Simulation summary

Calculations on a Ni_i center in α-quartz germanium dioxide with HSE06 yield a Ni–O nearest-neighbour bond length for charge +2 of 2.00 Å, a Ni–O nearest-neighbour bond length for charge +1 of 2.05 Å and a Ni–O nearest-neighbour bond length for charge 0 of 1.79 Å.